We ran LDA on tetragonal MnCoNi2(100) in #139 (5.2 Å thick) and found that its magnetic moment per atom is 1.5 μ_B/atom.
When the (001) surface of CoNi in C2/m (3.8 Å film) is calculated with r2SCAN, the magnetic moment per atom is 1.3 μ_B/atom.
We ran PBEsol on tetragonal FeCo5Ni2(100) in #139 (6.9 Å thick) and found that its magnetic moment per atom is 1.6 μ_B/atom.
When cubic Rb3MoSe4 in #217 is calculated with r2SCAN, the magnetic moment per atom is 0.1 μ_B/atom.
We ran HSE06 on rhombohedral Sr2La2CoTe2O12 in #148 (remark: doubtful: two programs disagree under PBEsol) and found that its magnetic moment per atom is 0.2 μ_B/atom.
When hexagonal CuAuO2(10-10) in #194 (7.7 Å thick) is calculated with HSE06, the magnetic moment per atom is 0.1 μ_B/atom.
When the (100) surface of GdMnO3 in Pnma (11.1 Å film) is calculated with HSE12 (remark: not the ground state), the magnetic moment per atom is 2.2 μ_B/atom.
We ran r2SCAN+rVV10 on monoclinic Rb2VSe5(001) in #5 (4.9 Å thick) (remark: not the ground state) and found that its magnetic moment per atom is 0.1 μ_B/atom.
We ran optB88-vdW on tetragonal Hf2MnRh(110) in #123 (6.7 Å thick) and found that its magnetic moment per atom is 0.3 μ_B/atom.
When orthorhombic K2CuVS4(100) in #70 (5.3 Å thick) is calculated with HSEsol, the magnetic moment per atom is 0.1 μ_B/atom.
We ran LDA on orthorhombic NbFeP(010) in #62 (5.3 Å thick) and found that its magnetic moment per atom is 0.2 μ_B/atom.
When tetragonal MnPt7Si2 in #139 is calculated with r2SCAN (remark: not the ground state), the magnetic moment per atom is 0.4 μ_B/atom.